SnTiI8 in P2
functional: LDA
hole effective mass (harmonic mean over directions): 0.560 m_0